At the HSE06+D3(BJ) level, S_O near the a-HfO2/monolayer MoS2 interface (5.5 Å deep in the a-HfO2 layer measured from interface 2, bonded to 3 Hf) (remark: one site in one model; not converged with the cell's size; its depth differs with its charge; this method missed its lab check; includes rebonding) shows a mass-weighted atomic displacement on charge capture or emission, ΔQ (+2/0) of 28.3 amu^½ Å.
At the r²SCAN+rVV10 level, an unsupported 6-cation-layer (111) slab cleaved from ferroelectric o-HfO2 (Pca21) (polar axis c, with 1 × (OH⁻ added on the positive face and H⁺ added on the negative face), doped with 1 Al for Hf and 1 interstitial H per 45 Å² cell, dopants in the outermost cation layer at the polarization's negative face) (remark: not checked against measurements; includes a lasting rearrangement of the host; sensitive to the arrangement of H; the k-mesh can miss a band edge) shows an IE (positive polar face) of 6.51 eV, an ionisation potential at the negatively polarised face of 6.71 eV, an electron affinity E_vac − E_C on the side with positive bound polarization charge of 2.20 eV, a P− surface electron affinity of 2.40 eV and a calculated band-gap energy (counting any surface states) of 4.31 eV.
According to PBEsol ΔSCF on r²SCAN+rVV10 geometries, a surface Ta atom (bonded to H and 5 N; 0.5 Å below the adsorbate-free surface's top heavy atom) beside adsorbed atomic H on distorted form of the adsorbate-free c-TaN(100) surface (surface concentration Γ = 0.65 nm⁻²) (remark: its lab check passed, but had no case like this; the thin slab distorts; the surface is metastable, as it has a lower form; the slab is probably too thin, so it may be 0.4 eV off) has a Ta 4f7/2 chemical shift referenced to the substrate's own Ta 4f7/2 line of -0.40 eV.
According to HSE06 ΔSCF, an Al atom (bonded to 4 O at 1.69 to 1.82 Å; 3.3 Å from the defect's centre; 2.7 Å into the amorphous Al2O3 from the interface) at a Si dangling bond (backed by two Si and one O) with P in place of the Si (charge 0; 0.5 Å into the Si from the interface) in a stack of Al2O3 on Si(001) (remark: atoms' shifts narrowly missed their lab check; one small model of the interface; the frozen core made Al's shifts 12% off in test molecules) has an Al 2p binding energy shift relative to the average inside the defect-free amorphous Al2O3 of -0.98 eV.
At the r²SCAN+rVV10 level, a single In adatom at an A step (with a square microfacet) of Zn(0001) shows a distance to the nearest Zn atom at the step's foot of 2.77 Å, a QTAIM charge at the foot of the step of 0.20 e and a magnitude of the Hirshfeld spin moment at the step's foot of 0.00 Bohr magnetons.
According to r²SCAN+rVV10, a C atom (bonded to 3 H and O) of intact adsorbed SiMe3(OMe) on bare Ge(100), with buckled dimers (p(2×2)) (coverage 0.78 per nm²) has a bonded C–H distance of 1.09 Å, a bonded C–O distance of 1.45 Å and a height above the topmost non-hydrogen atom of the adsorbate-free surface of 1.1 Å.
According to LAK on r²SCAN geometries, a Ga atom (bonded to 4 O; to 5 O without the defect; 2.77 Å from the defect) at interstitial H (charge +1; as a hydroxyl; nearest metals Ga at 2.3 Å, Ga at 2.6 Å, Ga at 2.8 Å, Ga at 2.8 Å and Ga at 2.8 Å) in amorphous InGaO_x (In/Ga = 1/5) (remark: such values missed their lab check; a learned potential made the glass) has a ⁷¹Ga NMR quadrupolar coupling parameter C_Q of 12.0 MHz.
At the r²SCAN ΔSCF on r²SCAN+rVV10 geometries level, a C atom (bonded to 3 H and N; one of 4 alike) of intact adsorbed SiMe2(NMe2)2 on clean (-111)-oriented monoclinic HfO2 surface (surface concentration Γ = 0.76 nm⁻²) (remark: not checked against measurements; at best metastable, as a reacted form is lower) shows a C 1s XPS chemical shift vs. C bonded to 3 H and one N in gas-phase BDMADMS of 0.02 eV.
At the ωB97M-V/SMD//B3LYP-D4 level, the second intermediate of the SiF3–N(SiH3)2 cluster (modelling silicon nitride) during aqueous cleavage of its Si–N bond by F⁻ (1 further explicit water, etchant at 1 mol/L, associative path; at this point: adduct) shows a WBI(Si–N_leaving) of 0.63, an IAO partial charge of the central Si of 1.95 e, a leaving N atom charge (IAO) of -1.33 e and a Si-O Wiberg bond order (new bond) of 0.28.
According to optB88-vdW//rev-vdW-DF2, the surface reaction Si2H6(a) → 2 SiH3(a) on Si-terminated Mo3Si (110) precovered with 7.4 Br per square nanometre (1.35 nm² surface supercell) (remark: the same calculation in rev-vdW-DF2 missed its lab check on clean surfaces' barriers; the layer rearranges into a higher form than its reference, and a lower one may exist; an adsorbed state may be short-lived; the saddle has no imaginary mode on a rigid slab; the saddle is mainly another motion than the bond's breaking) has a reverse barrier referenced to the products adsorbed separately of 2.50 eV.
At the DFT-r2SCAN level, a Ga atom (with a share of the trapped electrons; neighbours O at 1.87, 1.92 and 1.98 Å; nearest metal Ga at 2.45 Å; 1.82 Å from the defect) at an O vacancy holding one H (charge -1; as H on metal; the missing O was bonded to 3 Ga; nearest metals Ga at 1.7 Å, Ga at 1.8 Å, Ga at 2.2 Å, Zn at 2.9 Å and Ga at 3.1 Å) in amorphous GaZnO_x (Ga/Zn = 2/1) (remark: not checked against measurements; a learned potential made the glass; metals trap two of the electrons; without the cell's charged background, about 0.2 eV higher per unit of positive charge; with the core hole its sign may differ) shows an initial-state chemical shift of the Ga 1s binding energy from its mean in the defect-free film of 0.28 eV and a ΔE_B(Ga 1s, initial state) with respect to the same site in the defect-free cell of -0.33 eV.
At the DFT-r2SCAN level, the carbon–carbon complex (C_As–C_As) in cubic boron arsenide (charge 0, Cs symmetry, local vibrational mode: the 12th highest of 12 found about its light atoms, in a phonon gap) (remark: its lab check passed, but had no case like this; the structure may be metastable in r2SCAN; a nearby empty level may soften the modes too much; further local modes may be missing) shows a change in harmonic wavenumber when both of the defect's carbon-12 atoms are replaced by carbon-13 of -4.2 1/cm and a harmonic frequency shift Δω for ¹⁰B relative to ¹¹B at a boron site 1.59 Å away from the defect's carbon of 7.2 1/cm.
According to PBEsol ΔSCF on HSE06 geometries, an O atom (bonded to 1 H at 0.98 Å and 2 In at 2.15 to 2.18 Å; bonded to the added H; 5.6 Å into the amorphous In2O3 from the interface) at Al on In's site with added H (charge +3; 4.1 Å into the amorphous In2O3 from the interface) in a stack of amorphous HfO2 on amorphous In2O3 (remark: atoms' shifts narrowly missed their lab check; one small model of the interface; includes a wider rearrangement of the stack) has an O 1s CLS vs. the same atom with the defect absent of 2.36 eV, an initial-state component of the O 1s CLS vs. the same atom in the defect-free cell of 1.63 eV and a screening part of the defect-induced O 1s core-level shift (same atom, with vs. without the defect) of 0.73 eV.
According to G0W0@ωB97X-D3(BJ)//ωB97X-D3(BJ), gaseous MoCl3(NCMe) (name: (acetonitrile)trichloromolybdenum) (remark: not checked against measurements) has an IE of occupied level 13, numbered from the top with degenerate levels merged of 16.7 eV, an IE of occupied level 14, numbered from the top with degenerate levels merged of 17.5 eV, an IE of occupied level 15, numbered from the top with degenerate levels merged of 18.9 eV, an IE of occupied level 16, numbered from the top with degenerate levels merged of 23.7 eV, an IE of occupied level 17, numbered from the top with degenerate levels merged of 24.0 eV and an IE of occupied level 18, numbered from the top with degenerate levels merged of 26.4 eV.
According to DFT-r2SCAN, Al on Ga's site next to Be on Ga's site in wurtzite GaN [P63mc] (charge -1, atom: Be with 4 N at 1.82 to 1.85 Å, part of the defect) has a net Bader charge on Be in the ground state of 1.71 e.
At the rev-vdW-DF2 level, the transition state for diffusion of F into the Rh(100) surface (the most weakly bound atom of an adsorbed layer of 10.4 F atoms/nm² (6 per cell), with the others left on the surface, between its most stable site on the surface and that up to 2.15 Å deep) (remark: the saddle leads to a state with another adatom moved) shows a z(F) − z(top atoms of clean surface) of -0.10 Å, a F–Rh nearest-neighbour distance of 2.06 Å, a d(F–nearest F) of 2.40 Å, a distance between F and its nearest F neighbour in the adsorbed layer of 2.40 Å and a Bader net atomic charge Q(F) of -0.64 e.
According to DFT-PBEsol, CoFe [Pm-3m] (in tension along [110], other stresses relaxed) has a d(Co–Fe) of the most stretched bond at tensile strain ε = 12.5% of 2.593 Å.
At the PBEsol on HSE06 geometries level, a cadmium-for-silicon substitution (Cd_Si) in zinc-blende SiGe (an ordered alloy, charge -1, spin 1/2, about Cs symmetry, nucleus: Ge with 4 Si at 2.39 to 2.40 Å, 3.79 Å from the atom with the most spin) (remark: sensitive to the k-mesh; the isotropic part lacks core polarization) shows a ⁷³Ge isotropic HF parameter a of -5.24 MHz and an anisotropic ⁷³Ge hyperfine coupling constant b (A∥ = a + 2b) of -1.63 MHz.
At the DFT-r2SCAN level, ZnO:As (P63mc, [As] = 2.6×10²¹ cm⁻³, 6.25% of Zn sites) (neutral dopant array, unrelaxed cell (undoped r2SCAN lattice), site symmetry m, SOC off) (remark: not checked against measurements; one dopant per cell can't show mixed charge states) shows a number of free electrons donated by each dopant atom of 1.
At the RPBE//rev-vdW-DF2 level, adsorbed Si2H6 on the Si-terminated tetragonal-phase WSi2(112) slab with a preadsorbed CO coverage of 9.6 nm⁻² (1.24 nm² surface supercell) (remark: the same calculation in rev-vdW-DF2 missed its lab check on clean surfaces; the surface itself rearranges; the layer rearranges into a lower form than its reference; an adsorbed state may be short-lived; the layer has a lower arrangement that the search missed; the search may have missed a lower arrangement of the layer; may include a further rebuilding of the surface; the layer is metastable) shows a chemisorption or physisorption energy (negative if bound) of 0.55 eV and an E_ads − E_ads(clean surface), positive if weaker of 0.34 eV.
According to PBEsol ΔSCF on r²SCAN+rVV10 geometries, a C atom (in C5H2F6O2; bonded to 3 F and C; C-F 1.34 Å, C-C 1.52 Å) of reacted hexafluoroacetylacetone (enol) (inserted into a surface Si-Si bond) on fluorine-passivated Si(100)-2×1 surface with a single F on every dimer atom (surface concentration Γ = 0.85 nm⁻²) (remark: its lab check passed, but had no case like this; other products may be lower) has a C 1s BE (vs. E_vac of the adsorbate-free surface, one-point calibration to experiment) of 297.55 eV.
At the DFT-HSE06 level, a chromium-for-gallium substitution (Cr_Ga) in zinc-blende gallium arsenide [F-43m, cubic] (charge 0, spin 3/2, about C3v symmetry, nucleus: Cr with 4 As at 2.46 to 2.47 Å, part of the defect and with the most spin) (remark: transition-metal guests' couplings missed their lab check; the orbital term is left out, and may be large) shows a ⁵³Cr hyperfine tensor eigenvalue with the smallest absolute value of 4.93 MHz, a second-strongest principal component of the chromium-53 hyperfine interaction of 17.2 MHz, a ⁵³Cr A-tensor principal component of largest magnitude of 17.2 MHz and a core-polarization correction to the Fermi-contact hyperfine coupling of chromium-53 of 63.2 MHz.
According to r²SCAN ΔSCF, a Zr atom (bonded to 8 O at 2.01 to 2.44 Å; bonded to the added O; 2.8 Å into the orthorhombic Hf0.5Zr0.5O2 from the electrode's outer plane that the polarization points away from) at interstitial O (1.5 Å into the orthorhombic Hf0.5Zr0.5O2 from the electrode's outer plane that the polarization points away from) in a stack of orthorhombic-phase Hf0.5Zr0.5O2 with TiN(111) top and bottom electrodes and 5.6 O atoms added per nm² (remark: atoms' shifts narrowly missed their lab check; one small model of the interface; the oxide has a head-to-head domain wall; includes a wider rearrangement of the stack; atoms move off their sites; a final state screened by an electron from the metal, up to 1 eV under the poorly screened one; the oxide's binding energies are probably too high) has a Fermi-referenced Zr 3d binding energy of the solid minus the vacuum-referenced value for ZrF4 gas of -9.23 eV.
According to optB88-vdW//rev-vdW-DF2, the C(CCH2)CCHCHCH ring adsorbed on Co/Si-terminated CoSi2(110) (remark: the same calculation in rev-vdW-DF2 missed its lab check) has a formation energy referenced to gas-phase CH4 and H2 of 7.41 eV.